First-principles data

monoclinic HfTaS2Se2 (Cm, no. 8), ultrathin sheet, 2-layer | HSE06+D3(BJ) (remark: doubtful) | work function Φ 5.37 eV